[PBEsol] indium tin antimonide InSnSb (P63mc) (remark: without LO-TO splitting): highest Γ-point phonon frequency = 133 cm⁻¹